Simulation summary

Crystal & Space group & Method & Formation energy per atom [eV per atom] \\
\hline
trigonal SrCd$_2$P$_2$ & P$\bar{3}$m1 & r2SCAN+rVV10 & -0.75 \\
trigonal PbBiInSe$_3$ & P3m1 & r²SCAN & -0.50 \\